Calculated properties

At the RPBE//rev-vdW-DF2 level, the elementary step Rh(CH2CHCH2)(CO)2* + H* → Rh(CO)2* + CH3CHCH2* on Rh(111) (remark: DFT didn't follow the whole path) shows an E_a relative to separately adsorbed reactants of 1.52 eV.

At the RPBE//rev-vdW-DF2 level, the reaction Ru(chd)(CO)3* + O* → Ru(CO)3* + cyclo[CH(O)CH2CH2CHCHCH]* on Ru(10-15) (chd: 1,3-cyclohexadiene) (remark: the barrier may be far too high, as the path may not begin at the reactant's lowest pose; only an estimate, as no saddle converged) shows an E_a relative to separately adsorbed reactants of 2.71 eV.

At the rev-vdW-DF2 level, the elementary step H2O* + F* → HF* + OH* on Mo(321) (remark: this method missed its lab check) shows an E_a relative to separately adsorbed reactants of 0.62 eV.

At the optB88-vdW//rev-vdW-DF2 level, the elementary step IrCl3* + B* → IrCl2* + BCl* on Ir(111) (remark: the same calculation in rev-vdW-DF2 missed its lab check) shows an E_a relative to separately adsorbed reactants of 0.59 eV.

According to optB88-vdW//rev-vdW-DF2, the reaction SiF* + H* → HF* + Si* on Si-terminated C49-TiSi2(021) (axes a < c < b) (remark: the same calculation in rev-vdW-DF2 missed its lab check) has an E_a relative to separately adsorbed reactants of 2.18 eV.

At the optB88-vdW//rev-vdW-DF2 level, the reaction Ni(CH2CHCH2)(Cp)* + H* → Ni(Cp)* + CH3CHCH2* on Al/Ni-terminated NiAl(110) (remark: the same calculation in rev-vdW-DF2 missed its lab check; the path may rise further; only an estimate, as no saddle converged) shows an E_a relative to separately adsorbed reactants of 0.77 eV.

According to rev-vdW-DF2, the reaction of surface-bound MoO2(NH)Cl2 with one hydrogen adatom that leaves MoO2(NH)Cl and HCl adsorbed on the Mo/N-terminated (001) face of beta-phase Mo2N (remark: this method missed its lab check; only an estimate, as no saddle converged) has an E_a relative to separately adsorbed reactants of 2.06 eV.

At the optB88-vdW//rev-vdW-DF2 level, the surface reaction NH_ads + O_ads → OH_ads + N_ads on Ni(111) (remark: the same calculation in rev-vdW-DF2 missed its lab check) shows an E_a relative to separately adsorbed reactants of 1.61 eV.

At the rev-vdW-DF2 level, the reaction acac* + O* → CH3C(O)CHC(CH2)O* + OH* on Co(0001) (acac: acetylacetonate) (remark: this method missed its lab check; the barrier may be too low, as DFT didn't follow the whole path) shows an E_a relative to separately adsorbed reactants of 1.08 eV.

According to r²SCAN+rVV10//rev-vdW-DF2, the elementary step CH2C(O)CH2O* + O* → CH2C(O)CHO* + OH* on Cu(111) (remark: the same calculation in rev-vdW-DF2 missed its lab check) has an E_a relative to separately adsorbed reactants of 1.34 eV.

According to RPBE//rev-vdW-DF2, the reaction WOCl4* + Zn* → WOCl3* + ZnCl* on W(110) (remark: only an estimate, as no saddle converged; the top lies below the separated reactants or products) has an E_a relative to separately adsorbed reactants of -0.03 eV.